DFT results

At the DFT (LDA) level, alpha-GeSe (+1.5% uniaxial strain along [010], other dimensions held) (remark: doubtful) shows a mean electron effective mass of 0.22 m_e. According to DFT-PBEsol, Ga3AlPAs3 (P3m1) (+1% biaxial strain in the (10-10) plane) has a mean electron effective mass of 0.07 m_e. According to r²SCAN+D3(BJ), SbCl5 (P21/c) (at 2 GPa) (remark: doubtful) has a mean electron effective mass of 2.48 m_e. According to DFT-PBEsol, Sc2BiSbO8 (Cmmm) has a mean electron effective mass of 0.27 m_e. At the DFT-PBEsol level, Al8PAs5Sb2 (R3m) (+1% biaxial strain in the (11-20) plane, other dimensions held) (remark: doubtful) shows a mean electron effective mass of 0.34 m_e. At the rMS-RPBEl level, half-Heusler VCoGe shows a mean electron effective mass of 0.44 m_e. At the r²SCAN+rVV10 level, NaBa4Ta3O12 (Im-3m) (+4.5% shear strain between [110] and [001]) (remark: doubtful: the result may have an error that comes from the set-up or the analysis) shows a mean electron effective mass of 0.80 m_e. At the r²SCAN+D3(BJ) level, C5H5ClISb (P21/m) (remark: doubtful) shows a mean electron effective mass of 1.00 m_e. According to DFT (LDA), Ge5S2SeTe2 (I4mm) (remark: doubtful: the gap is so narrow that the bands may be inverted) has a mean electron effective mass of 0.13 m_e. At the rSCAN level, Hg3Mg5S7Se (P3m1) (-1% biaxial strain in the (0001) plane) shows a mean electron effective mass of 0.20 m_e. At the rVV10 level, C6H8N2O2 (P21/c) (at 8 GPa) shows a mean electron effective mass of 2.10 m_e. According to DFT-PBEsol, Be2SnGeAs4 (I-4) has a mean electron effective mass of 0.29 m_e.